beta-Si3N4 [P63/m, hexagonal], point defect Be_i
functional: the study of a defect in HSE06 (with r²SCAN's lattice and size correction)
depth of the defect donor level from the conduction band edge (HSE06 hybrid functional): 1.49 eV
HSE06 defect acceptor level above the VBM: 4.92 eV
distance of the deepest charge transition level from the closer band edge, calculated with HSE06: 2.79 eV

AgCdAsO4 [Pnma, orthorhombic]
functional: HSE06
calculated electronic band gap: 2.4 eV

Ta3GeC [Cmcm], (130) surface
functional: r²SCAN
remark: on (130), with the saddle 0.14 eV below the gas
r2SCAN activation energy for NH3 dissociation from the gas phase: 0.00 eV

Al2BiP (aluminum bismuth phosphide) [I-42d, tetragonal]
functional: r²SCAN+rVV10
formation energy per atom: -0.3 eV atom⁻¹